{"formula": "hexagonal Ti2SiN", "sg": "P6_3/mmc", "xc": "PBEsol", "B_0 [GPa]": 196}
{"formula": "monoclinic W3Si5Ge", "sg": "C2", "xc": "SevenNet-0 (machine-learned potential)", "B_0 [GPa]": 206}